amorphous SiO<sub>2</sub> surface bearing 4.1 OH groups per nm², reaction O-[C3H9Si]* + Ru(dmpd)2 → O-Ru(dmpd)* + [C3H9Si]dmpd (Ru(dmpd)2 = bis(2,4-dimethylpentadienyl)ruthenium) at a full inhibitor layer of (dimethylamino)trimethylsilane (bound by SiMe3(NMe2) + H* → SiC3H9* + C2H7N; 2.8 per nm²), 1.45 nm² cell, gas at 10 Pa / transition-state theory on rev-vdW-DF2//r2SCAN+rVV10 (remark: not checked against measurements; from a constrained structure, not a true saddle; one patch of a glass that a learned potential made; the slab has a lower form; with estimated vibrations) / log10 of the rate constant of the reaction from the adsorbed state in s⁻¹ (250 °C) -32.7
amorphous Al<sub>2</sub>O<sub>3</sub> surface bearing 7.2 OH groups per nm², reaction O-H* + MoCp2H2 → O-MoH2(C5H5)* + CpH (MoCp2H2 = bis(cyclopentadienyl)dihydridomolybdenum) at a full inhibitor layer of (dimethylamino)trimethylsilane (bound by SiMe3(NMe2) + H* → SiC3H9* + C2H7N; 2.7 per nm²), 1.11 nm² cell, gas at 10 Pa / transition-state theory on ωB97M-V//r2SCAN+rVV10 (remark: not checked against measurements; from a constrained structure, not a true saddle; one patch of a glass that a learned potential made; the slab has a lower form; with estimated vibrations) / log10 of the rate constant of the reaction from the adsorbed state in s⁻¹ (250 °C) -32.3
clean tungsten (110) surface, reaction HfCpCl3 → C5H4Cl3Hf* + H* (by C-H scission; HfCpCl3 = trichloro(cyclopentadienyl)hafnium) at a full inhibitor layer of acetic acid (bound by AcOH → C2H3O2* + ½ H2; 7.4 per nm²), less one molecule per cell,, 1.48 nm² cell, gas at 10 Pa / transition-state theory on optB88-vdW//r2SCAN+rVV10 (remark: not checked against measurements; from a constrained structure, not a true saddle; with estimated vibrations) / log10 of the rate constant of the reaction from the adsorbed state in s⁻¹ (250 °C) -25.2
a-Si<sub>3</sub>N<sub>4</sub> with an areal density of 4.3 per nm² for NH<sub>2</sub> and 4.3 per nm² for NH, reaction N-H* + HfCl4 → N-HfCl3* + HCl at a full inhibitor layer of 1,2,4-triazole (bound by triazole + NH2* → C2H2N3* + NH3; 3.4 per nm²), less one molecule per cell,, 1.16 nm² cell, gas at 10 Pa / transition-state theory on optB88-vdW//r2SCAN+rVV10 (remark: not checked against measurements; an unconfirmed saddle; its edge-sharing tetrahedra may be unusually reactive; one patch of a glass that a learned potential made; the slab has a lower form; with estimated vibrations) / log10 of the rate constant of the reaction from the adsorbed state in s⁻¹ (250 °C) -8.9
amorphous HfO<sub>2</sub> surface bearing 6.7 OH groups per nm², reaction O-[C5H13O2Si]* + Hf(NEtMe)4 → O-Hf(NEtMe)3* + [C5H13O2Si]NEtMe* (Hf(NEtMe)4 = tetrakis(ethylmethylamido)hafnium) at a full inhibitor layer of trimethoxy(propyl)silane (bound by Si(nPr)(OMe)3 + H* → SiC5H13O2* + CH4O; 2.5 per nm²), less one molecule per cell,, 1.19 nm² cell, gas at 10 Pa / transition-state theory on rev-vdW-DF2//r2SCAN+rVV10 (remark: not checked against measurements; an unconfirmed saddle; crowded by its periodic images; one patch of a glass that a learned potential made; with estimated vibrations) / log10 of the rate constant of the reaction from the adsorbed state in s⁻¹ (250 °C) -8.3
clean ruthenium (0001) surface, reaction MoO2Cl2 → MoOCl2* + O* at a full inhibitor layer of butanethiol (bound by BuSH → C4H9S* + ½ H2; 5.7 per nm²), less one molecule per cell,, 1.57 nm² cell, gas at 10 Pa / transition-state theory on rev-vdW-DF2//r2SCAN+rVV10 (remark: not checked against measurements; from a constrained structure, not a true saddle; the adsorbed precursor is ionized, so this holds only at about one per cell; the inhibitors move aside, over an unknown barrier; the top may be a constrained point on the way into the layer; with estimated vibrations) / log10 of the rate constant of the reaction from the adsorbed state in s⁻¹ (400 °C) 7.0